Computed values

a-InGaZnO4 (cooling rate 270 K/ps), O atom (neighbours Ga at 1.83 Å (which has 4 O), Ga at 1.84 Å (4 O), In at 2.17 Å (5 O)), pristine structure from quench run 6 by HSE06 ΔSCF on r2SCAN geometries (remark: not checked against measurements; a learned potential made the glass) → ΔBE(O 1s) relative to the O mean in the defect-free film 0.49 eV
4H-SiC(000-1) with all other sites capped by H, reaction SiHCl(g) → SiHCl* (addition to dangling bonds; one Si atom bonds to the bare site) at a bare C atom, neighbouring C atom carrying H, lateral cell area 0.98 nm² by rev-vdW-DF2//r2SCAN+rVV10 (remark: not checked against measurements) → energy change on going from the separated reactants to the product -2.87 eV
gas-phase dissociative ionization e⁻ + GaBr3(PMe3) → GaBr3 + PMe3⁺ + 2 e⁻ by ωB97M-V//ωB97X-D3(BJ) (remark: not checked against measurements) → thermodynamic threshold (T = 0 K) 9.29 eV
a 6-atom Pd cluster on Cu(111), lowest form found, unreacted with the surface by RPBE (remark: the same calculation in r2SCAN+rVV10 missed its lab check; a larger cell may hold a lower, longer shape) → Eb/n relative to isolated adatoms (positive = attractive) 0.34 eV, E_detach (one atom to an isolated adatom) 0.52 eV, cohesive energy per atom of the adsorbed cluster, including its bonding to the surface, vs. free atoms (positive = bound) 2.86 eV, energy to split into supported clusters of 4 and 2 atoms 0.72 eV, energy to split into supported clusters of 3 and 3 atoms 0.75 eV